Compound, Case, Functional, Remark, Additional s electron count in the atom's sphere compared with its defect-free value
amorphous phase of InGaZnO4 (270 K/ps quench), "Zn atom (with a share of the trapped electrons; neighbours O at 2.02, 2.05 and 2.08 Å; nearest metal Ga at 2.53 Å; 1.82 Å from the defect) at an O vacancy (charge 0; the missing O was bonded to 1 In, 1 Ga and 2 Zn; nearest metals Ga at 1.5 Å, Zn at 1.8 Å, In at 2.3 Å, Zn at 2.6 Å and Ga at 3.4 Å)", r²SCAN, a learned potential made the glass; the structure isn't a minimum in HSE06; includes a lasting rearrangement of the glass, 0.06
amorphous In-Ga-Zn-O (In:Ga:Zn = 2:1:2), "In atom (with a share of the trapped electrons; neighbours O at 2.15, 2.18, 2.19, 2.24 and 2.41 Å; nearest metal Ga at 2.73 Å; 1.94 Å from the defect) at an O vacancy (charge 0; the missing O was bonded to 1 In and 2 Ga; nearest metals Ga at 1.2 Å, In at 1.9 Å, Ga at 2.1 Å, Ga at 3.3 Å and Zn at 3.4 Å)", r²SCAN, a learned potential made the glass; it may ionize in a larger cell, 0.08